First-principles data

clean (001) face of HfO2 in the monoclinic phase, C atom (bonded to 3 H and Al; C-Al 1.98 Å) of intact adsorbed AlMe3, θ = 0.95 nm⁻²; r²SCAN ΔSCF on r²SCAN+rVV10 geometries (remark: its lab check passed, but had no case like this; the surface is metastable, as it has a lower form; at best metastable, as a reacted form is lower); binding energy Eb of the carbon 1s level with respect to the vacuum level of the surface without adsorbates (calibrated to one measured line): 288.54 eV
the reaction HI* → H* + I* on Ir(111) precovered with 5.8 I per nm², 1.03 nm² cell; r²SCAN+rVV10//rev-vdW-DF2 (remark: not checked against measurements); reaction energy relative to isolated adsorbed species, without coadsorbate interactions: -1.10 eV
non-crystalline SiO2 bearing 4.1 surface OH groups per nm², reaction (O)2Ta(NMe2)3* + H2O → (O)2Ta(NMe2)2(OH)* + HNMe2 (co-reactant's ligand exchange; following O-H* + Ta(NMe2)5 → O-Ta(NMe2)4* + HNMe2 and then O-H* + O-Ta(NMe2)4* → (O)2Ta(NMe2)3* + HNMe2; the grafted Ta is bonded to two O of the surface), cell area 1.45 nm²; transition-state theory on HSE06-D3(BJ)//r²SCAN+rVV10 (remark: r2SCAN+rVV10 missed its lab check on barriers; a higher saddle may lie on the way; one patch of a glass that a learned potential made); log10 of the reaction rate per free site (s⁻¹) from the gas phase at 1 Torr and 100 °C: 3.4; log10 of the reaction rate per free site (s⁻¹) from the gas phase at 1 Torr and 200 °C: 3.1; log10 of the reaction rate per free site (s⁻¹) from the gas phase at 1 Torr and 300 °C: 2.8; log10 of the reaction rate per free site (s⁻¹) from the gas phase at 1 Torr and 400 °C: 2.7; base-10 log of the elementary-step rate constant, in s⁻¹, from the adsorbed initial state at 100 °C: 4.8; base-10 log of the elementary-step rate constant, in s⁻¹, from the adsorbed initial state at 200 °C: 6.3
Ti5Si3 (titanium silicide) (P6_3/mcm, No. 193), Mn5Si3-type, (01-10)[2-1-10] shear, other stress components relaxed; DFT-r2SCAN (remark: this method missed its lab check; run without spin, though a magnetic state lies lower at the highest stress); theoretical strength in shear τth (first local maximum of the Cauchy stress): 22.0 GPa; τ_ideal/G: 0.241
gas-phase DEA pathway from LaCl2(NiPr2) to the fragment anion NiPr2⁻ and its neutral counterpart LaCl2; PBE0-D3(BJ)//ωB97X-D3(BJ) (remark: not checked against measurements); thermochemical threshold at 0 K: 3.02 eV
amorphous oxide with a metal composition of In:Ga:Zn = 1:3:2, O atom (bonded to 1 In and 2 Ga; 3.26 Å from the defect) at an O vacancy with one H 3.6 Å away (charge -1; as H on metal; the missing O was bonded to 1 Ga and 3 Zn; the metals nearest to the vacant site are Zn at 1.2 Å, Ga at 1.6 Å, Zn at 2.4 Å, Ga at 3.0 Å and Ga at 3.5 Å); DFT-r2SCAN (remark: not checked against measurements; a learned potential made the glass; metals trap two of the electrons, and in HSE06 such forms are almost never as stable as charge +1; without the cell's charged background, about 0.2 eV higher per unit of positive charge; with the core hole its sign may differ); initial-state O 1s core-level binding energy shift relative to the O average in the defect-free film: -0.03 eV; O 1s binding energy shift without final-state effects, relative to the same atom in the absence of the defect: 0.16 eV
a shorted capacitor of polar (Pca21) Hf0.5Zr0.5O2 (111) between Ir(111) electrodes, 6 cation planes thick, ordered alloy, fcc Ir strained to fit the film, abrupt single-domain model, polarization counted from cubic fluorite, with 1/2 O added and 1/2 H added for each outermost cation at its top interface, at the top electrode; r²SCAN+rVV10 (remark: this method missed its lab check; includes any change in the interface's bonding); change in electron Schottky barrier height on polarization reversal (P away from minus toward the electrode): -0.35 eV; effective screening length λ: -0.043 angstrom
hydroxylated hexagonal La2O3(0001), with 10.0 OH per nm², reaction O-TiCl3* + H2O → O-TiCl2(OH)* + HCl (co-reactant's ligand exchange; following O-H* + TiCl4 → O-TiCl3* + HCl; the grafted Ti is bonded to one O and two OH of the surface), 1.20 nm² cell; rev-vdW-DF2//r²SCAN+rVV10 (remark: not checked against measurements); adsorption energy before reaction (negative if bound): -0.90 eV; reaction energy ΔE, separated reactants → separated products: 0.49 eV; E(adsorbed products) − E(separated reactants), before desorption: -0.06 eV; energy of desorption of the gaseous product: 0.55 eV
beta-Ga2O3 (C2/m, No. 12), vacancy on the O sublattice next to Li replacing Ga (V_O–Li_Ga), charge +2, spin 1, on the Ga site with 4 O at a mean 1.84 Å and the O site with 3 Ga at a mean 1.91 Å, about Cs symmetry, nucleus: Ga with 6 O at 1.92 to 2.06 Å, 2.02 Å from the atom with the most spin, mean of 2 alike; r²SCAN on HSE06 geometries; spin density integrated over the atom's Voronoi cell: -0.007 electrons
rutile TiO2 (P42/mnm), Mn on Ti's site, charge 0, spin 3/2, about D2h symmetry; DFT-HSE06; total net spin on manganese atoms: 2.95 electrons; total net spin on oxygen atoms: 0.01 electrons; total net spin on titanium atoms: 0.04 electrons
wurtzite ZnO (P63mc), Ag on Zn's site next to N on O's site, in its lowest form at each charge; DD-r²SCAN (remark: not checked against measurements); lowest principal value of the force dipole tensor at defect charge q = 0 (positive when it dilates the crystal): 6.0 eV; P2 (q = 0), elastic dipole tensor eigenvalue with P1 ≤ P2 ≤ P3 (positive for expansion): 8.0 eV; largest eigenvalue of the defect force-dipole tensor at charge 0 (positive when the defect expands the lattice): 9.7 eV
amorphous oxide with a metal composition of In:Ga:Zn = 1:3:6, O atom (of a hydroxyl; neighbours Ga at 1.93 Å (which has 4 O), Ga at 1.98 Å (4 O); H at 0.975 Å; 0.98 Å from the defect) at interstitial H (charge +1; as a hydroxyl; nearest metals Ga at 2.4 Å, Ga at 2.5 Å, Zn at 2.8 Å, In at 3.4 Å and Zn at 3.5 Å), convolved with a 1 eV broadening function, energies calibrated on the observed peak of ZnO; LAK with a full core hole on r²SCAN geometries (remark: such values missed their lab check; a learned potential made the glass); oxygen K-edge photoabsorption onset (defined by σ reaching 0.25 Mb): 534.08 eV; E_centroid (O K-edge XAS, 528–548 eV): 539.33 eV; O K-edge XAS peak position (1st of 3 peaks): 536.7 eV; energy position of oxygen K-edge XANES peak 2 of 3: 539.1 eV; O K-edge XAS peak energy E_peak (3rd of 3): 544.1 eV
rutile GeO2 (P42/mnm), As on Ge's site next to a vacancy of O, charge -1; DFT-r2SCAN (remark: the vacancy's electrons may be shared out unevenly); Bader charge of one O atom 3.5 Å from the defect center: -1.28 e
Ge4Se3S (P-1), Sr on Ge's site, an ordered alloy, on the 2i site with 1 S + 2 Se neighbours at a mean 2.53 Å; r²SCAN+rVV10 with HSE06 band edges; stable dopant charge state q (the only one): 0.00 e
OH/Si(111) at 1 ML coverage (one OH atop each surface Si), band of the torsion of OH bonded to Si (2 modes per cell) at the reacting site before the step O-H* + SiMe3(NMe2) → O-SiMe3* + HNMe2, 1.2 nm² surface cell; r²SCAN+rVV10 (remark: an idealized termination; less sure, as it couples to atoms that were held); intensity-weighted centroid of the harmonic frequencies: 330 1/cm; vibrational wavenumber in the harmonic approximation with hydrogen exchanged for deuterium: 257 1/cm
RuSi (Pm-3m), Sb migration by the vacancy mechanism, on Si's site, paired with a vacancy of Si, rich limits set by the pure elements or spontaneous vacancies, ignoring other compounds; optB86b-vdW on r²SCAN geometries (remark: the same calculation in r2SCAN missed its lab check; diffusion in real samples may be far faster); diffusion activation energy at the equilibrium vacancy concentration under Ru-rich conditions: 2.06 eV; diffusion activation energy at the equilibrium vacancy concentration under Si-rich conditions: 2.66 eV